Simulation summary

Formula	Space group	Method	Formation energy [eV/atom]
GeSb₂Po₂Se₂	R-3m	r2SCAN+D4	-0.1